Computed values

Formula  Symmetry  Theory  a-axis length [Å]  Lattice parameter b [Å]  c lattice constant [Å]  ρ_calc [g/cm^3]  Average nearest-neighbor distance [Å]  Average nearest-neighbor distance around Hg (CN = 4) [Å]
Ag2HgSnS2Se2  P1  HSE06  7.469  8.288  11.13  5.899  2.491  2.644